* wurtzite GaN, Mn at the Ga position complexed with Zn at the Ga position (Mn_Ga–Zn_Ga), charge 0, spin 3/2, about Cs symmetry, nucleus: Zn with 4 N at 2.00 to 2.13 Å, part of the defect, 3.2 Å from the atom with the most spin: PBEsol on HSE06 geometries (remark: the isotropic part lacks core polarization) isotropic part of the zinc-67 hyperfine coupling 2.71 MHz, axial hyperfine parameter b(⁶⁷Zn) (where A∥ = a + 2b) -0.08 MHz